Calculated properties

Sb on the Se site (next to 3 W) in trigonal Se2 Ta1 Te2 W1 [P3m1] (1-in-8 replacement) was studied in optB88-vdW (remark: doubtful), where its near-Fermi-level density of states (DOS, window half-width ≈ 0.4 eV) equals 0.501 states/eV per atom.
vacancy-ordered double perovskite cesium hexabromoplatinate [Fm-3m] was studied in DFT (PBEsol), where its volume equals 33.3 Å³ per atom.
monoclinic Cd2 Ga1 In3 S8 [C2] was studied in r2SCAN+D3(BJ), where its hole conductivity effective mass (directional harmonic mean) equals 0.561 m₀.
A nanosheet of monoclinic S1 Se1 Sn1 [Cm] (1-layer) was studied in PBE+D3(BJ) (remark: doubtful), where its VBM depth below vacuum equals 6.13 eV.
Within hybrid DFT (HSE06), neutral O in an interstitial position in half-Heusler ZrPdSn (supercell of 24 atoms) is found to have a calculated widest gap in the density of states around EF of 0.434 eV and a calculated highest occupied to lowest unoccupied eigenvalue gap of 0.434 eV.
SnBiSbTe4 [P21/m] was studied in HSE06@PBE (remark: doubtful: the step to a band edge, which was taken from another method's bands, may not hold here), where its calculated energy gap equals 0.52 eV.
A neutral O vacancy (next to 1 Hf and 2 Zr) in Hf2ZrTiO8 [Pm] (24-atom cell) was studied in DFT (PBEsol), where its average outward breathing displacement of the defect's nearest neighbours equals -0.001 Å and its largest displacement magnitude among host-lattice atoms equals 0.096 Å.
Within PET-OMat-S (machine-learned potential), the neutral Si vacancy in orthorhombic Hf1 Pt1 Si1 [Pnma] (24 atoms per supercell, pure elements as reference) is found to have an E_form of 2.37 eV.